According to r²SCAN, MnAlSi [Pnma] (remark: doubtful) has an electron effective mass of 1.05 m_0.
According to HSE, Sr$_4$SbBiO [#107] has an electron effective mass of 0.23 m_0.
According to PBEsol+D3(BJ), RbNaMg2As2 [P4mm] has an electron effective mass of 0.13 m_0.
According to GGA-PBEsol, Zn3As2O8 [P-1] has an electron effective mass of 0.32 m_0.